Crystal  Symmetry  Case  Functional  Remark  Surface energy [J/m²]
tetragonal cobalt distannide (CoSn₂)  #140  (332) face  r2SCAN  -  0.82
trigonal zinc titanium nitride (ZnTiN₂)  #156  (01-12) face  r2SCAN  -  1.40
(11-23)-oriented rhombohedral In₃GaO₆ surface  #148  -  r2SCAN  -  1.29
Zr2CO  R-3m  (10-17) surface  r2SCAN  -  1.75
(210)-oriented cubic LiPd₂Si surface  #225  -  r2SCAN  -  1.24
FeZr6Br12  R-3  (31-42) surface  r2SCAN+rVV10  -  0.22
Rh4Hf3Te4  P-43m  (210) surface  r2SCAN  may be polar  1.28
(111)-oriented cubic Sc₂RuPt surface  #225  -  r2SCAN  -  2.09
ZrPtAu  I4mm  (112) surface  r2SCAN  -  1.74
ZrCoGaAl4  P4/mmm  (113) surface, no spin  r2SCAN  -  1.58
(100)-oriented tetragonal Mg₂CdZn₂S₅ surface  #119  -  r2SCAN  -  0.57
(001)-oriented tetragonal Li₄RhH₄ surface  #87  -  r2SCAN  -  0.67
(021)-oriented monoclinic VRu₂Ir₂ surface  #15  -  r2SCAN  -  3.00
RbInO2  Pna21  (110) surface  r2SCAN  -  0.70
(01-11)-oriented trigonal Ti₂Re surface  #164  -  r2SCAN  -  2.44
(101)-oriented monoclinic MgTi₈O₆ surface  #10  -  r2SCAN  -  1.48
(311)-oriented monoclinic Nd₈O₉Se₃ surface  #12  -  r2SCAN  -  0.71
(210)-oriented orthorhombic Tm₂BeO₄ surface  #62  -  r2SCAN  -  1.07
(001)-oriented orthorhombic InAlSe₂ surface  #62  -  r2SCAN+rVV10  -  0.19
(11-20)-oriented trigonal CrRu₁₁AlGe₁₁ surface  #143  -  r2SCAN  -  1.84
(110)-oriented cubic Hf₃ReOs₂N surface  #227  -  r2SCAN  -  2.83
(111)-oriented Gd₂Pd₂O₇ pyrochlore surface  -  -  r2SCAN  may be polar  1.47
(11-20)-oriented rhombohedral Fe₅NiAl₄ surface  #160  -  r2SCAN  -  1.91
(114)-oriented tetragonal ErPt₅Ga₂ surface  #139  -  r2SCAN  -  1.40
SmRh2Si2  I4/mmm  (001) surface, another cut  r2SCAN  -  1.67
(0001)-oriented hexagonal CaLu₃CuAu₃Si₄ surface  #194  -  r2SCAN  -  1.55
(001)-oriented orthorhombic BiAlO₃ surface  #54  -  r2SCAN  -  0.71
(010)-oriented monoclinic KIn₃Cr₂V₂Cl₁₂ surface  #5  -  r2SCAN  -  0.25
(210)-oriented cubic HfRe surface  #221  -  r2SCAN  -  2.89
SrAl2O4  Pnma  (110) surface  r2SCAN  -  1.18
ThTi2O6  C2/m  (20-1) surface  r2SCAN  -  0.85
(10-11)-oriented rhombohedral NaInTe₂ surface  #166  -  r2SCAN+rVV10  -  0.38